Compound & Space group & Method & Reflectivity for light of wavelength 450 nm [%] & Reflectivity for light of wavelength 550 nm [%] & Reflectivity for light of wavelength 633 nm [%] & Reflectivity for light of wavelength 650 nm [%] \\
\hline
Pd8GaAs2 & #71 & r²SCAN & 53 & 60 & 59 & 59 \\
WMo3 & P4/mmm & r²SCAN & 59 & 58 & 58 & 58 \\
CaTl3 & #221 & r²SCAN & 82 & 85 & 88 & 89 \\
ZrAl2Si & #119 & r²SCAN & 54 & 53 & 55 & 54 \\
Y2Os2Ge2B & #12 & r²SCAN & 45 & 41 & 39 & 39 \\
PuNi3-type YIr3 & - & r²SCAN & 58 & 62 & 66 & 66 \\
Y2Zn & #139 & r²SCAN & 49 & 47 & 49 & 50 \\
MgTaRuRh & #216 & r²SCAN & 51 & 46 & 52 & 53 \\